Within r2SCAN meta-GGA, NaSc(BH4)4 in Cmcm (remark: has imaginary modes) is found to have an electronic dielectric constant of 2.50, a real part of the refractive index of 1.58, an optical anisotropy Δn of 0.010, a below-gap reflectance of 0.051, a high-frequency polarizability α∞ of 17.0 Å³ per formula unit and a highest polar longitudinal optical phonon frequency of 2597 cm⁻¹.
Within r2SCAN meta-GGA, Cu2InO4 in I41/a is found to have an rms thermal displacement of Cu atoms parallel to c at 298 K of 0.061 Å, a r.m.s. amplitude of thermal vibration of Cu transverse to the c-axis at T = 298 K of 0.067 Å, an rms thermal displacement of In atoms parallel to c at 298 K of 0.075 Å, a r.m.s. amplitude of thermal vibration of In transverse to the c-axis at T = 298 K of 0.066 Å, an rms thermal displacement of O atoms parallel to c at 298 K of 0.070 Å and a r.m.s. amplitude of thermal vibration of O transverse to the c-axis at T = 298 K of 0.078 Å.
Within r2SCAN meta-GGA, orthorhombic strontium hafnate in Pnma is found to have a square root of the per-axis mean-square displacement (MSD) of Sr at 0 K of 0.041 Å, a square root of the per-axis mean-square displacement (MSD) of Hf at 0 K of 0.027 Å and a square root of the per-axis mean-square displacement (MSD) of O at 0 K of 0.059 Å.
Within r2SCAN meta-GGA, Dy4Sb3 in I-43d is found to have an energy below which phonons contribute half of the electrical resistivity at 77 K of 8.9 meV.
Ba2LaInS5 in Cmc21 (T = 600 K) was studied in r²SCAN+rVV10, where its κL along a in a single 100 nm grain equals 1.1 W m-1 K-1, its grain-interior phonon thermal conductivity parallel to b at 100 nm grain size equals 0.40 W m-1 K-1 and its single-grain lattice thermal conductivity κl (c axis, 100 nm grain) equals 0.49 W m-1 K-1.
YPO4 (yttrium phosphate) in P21/c (T = 300 K) was studied in r2SCAN meta-GGA, where its κL along a in a single 100 nm grain equals 3.2 W m-1 K-1, its grain-interior phonon thermal conductivity parallel to b at 100 nm grain size equals 3.1 W m-1 K-1 and its single-grain lattice thermal conductivity κl (c axis, 100 nm grain) equals 3.1 W m-1 K-1.
C16 Zr2Ni in I4/mcm was studied in r2SCAN meta-GGA, where its average on-site force constant of Zr equals 105 N/m and its average on-site force constant of Ni equals 95 N/m.
Within r2SCAN meta-GGA, Ru2HfSi in Fm-3m (remark: without LO-TO splitting) is found to have a highest optical phonon frequency at Γ of 249 cm⁻¹.
CuInGa4Se8 in P-42m was studied in r2SCAN meta-GGA, where its rms displacement of Cu along one axis at 0 K equals 5.3 pm, its rms displacement of Cu along one axis at room temperature equals 13.1 pm, its rms displacement of Ga along one axis at 0 K equals 4.4 pm, its rms displacement of Ga along one axis at room temperature equals 10.3 pm, its rms displacement of Se along one axis at 0 K equals 4.3 pm and its rms displacement of Se along one axis at room temperature equals 10.1 pm.
Li2BaMg(PO4)2 in P-3 was studied in r2SCAN meta-GGA, where its wavenumber of the most intense infrared band equals 1013 cm⁻¹, its IIR of the strongest band equals 3145 km/mol, its ΣI_IR equals 8352 km/mol and its highest polar longitudinal optical phonon frequency equals 1112 cm⁻¹.
Within r²SCAN+rVV10, MgGaAlTeSe3 in P1 (T = 600 K) is found to have a wavenumber below which modes carry 50% of the heat in a polycrystal with 100 nm grains of 44 cm⁻¹ and a wavenumber below which modes carry 90% of the heat in a polycrystal with 100 nm grains of 94 cm⁻¹.
ZrSe2 (zirconium diselenide) in P21/m (T = 300 K) was studied in r2SCAN meta-GGA, where its κL along a in a single 100 nm grain equals 2.4 W m-1 K-1, its grain-interior phonon thermal conductivity parallel to b at 100 nm grain size equals 3.9 W m-1 K-1 and its single-grain lattice thermal conductivity κl (c axis, 100 nm grain) equals 4.4 W m-1 K-1.
Within r2SCAN meta-GGA, BaNd2ZnS5 in I4/mcm is found to have a highest polar longitudinal optical phonon frequency of 399 cm⁻¹.
Zn4B6O12Te in I-43m was studied in r2SCAN meta-GGA (remark: signs depend on the cell's orientation), where its linear electrooptic coefficient r41 (electronic only) equals -0.30 pm/V.
Y2MgSe4 in Fd-3m was studied in r²SCAN+rVV10, where its maximum phonon frequency equals 292 cm⁻¹, its frequency of the highest longitudinal optical (LO) mode at the Γ point equals 292 cm⁻¹, its centroid of the phonon DOS equals 151 cm⁻¹, its equivalent Debye temperature for the first phonon frequency moment equals 290 K, its largest frequency gap in the phonon band structure equals 0 cm⁻¹ and its zero-point energy correction equals 28.2 meV per atom.
Within r²SCAN with spin–orbit coupling, electrons in trigonal Se in P3121 (remark: The undoped crystal's own electrons and holes change the coefficient by 10 μV/K or more up to 10¹⁸ per cm³ at 900 K, and the second set's often at heavier doping and lower temperature too. Those values hang on the gap, and on giving electrons and holes the same relaxation time. r2SCAN usually makes a gap too narrow. HSE06 gives these bands a gap of 1.54 eV) is found to have a peak relaxation-time-normalized power factor at room temperature with S at least 100 μV K⁻¹ in absolute value of 4.0 ×10¹⁰ W/(m K² s) and a peak relaxation-time-normalized power factor at 600 K with S at least 100 μV K⁻¹ in absolute value of 28 ×10¹⁰ W/(m K² s).